Task: estimate the PBEsol+D3(BJ) result for PbSnSb2 [R3m] (remark: doubtful: it includes the strain energy of another functional's geometry).
Answer: E_form 0.3 eV/atom

Task: estimate the PBEsol result for InGa2AlSe6 [R3].
Answer: E_form -0.5 eV/atom

Q: What does PBE give for AlInO3 [R-3c]?
A: The E_form is -2.2 eV/atom.

Task: estimate the PBE result for Rb2PtC2 [P-3m1].
Answer: E_form -0.1 eV/atom

Task: estimate the WC result for L12 PtNi3 [Pm-3m].
Answer: E_form -0.1 eV/atom

Q: What does PBEsol give for Pb3S2Se [P-3m1]?
A: The E_form is -0.6 eV/atom.

Q: What does LDA give for TiNb3Ir8 [P-4m2] (remark: doubtful: it includes the strain energy of another functional's geometry)?
A: The E_form is -0.2 eV/atom.

Q: What does PBEsol give for Ga3AlN2Sb2 [Cm]?
A: The E_form is -0.1 eV/atom.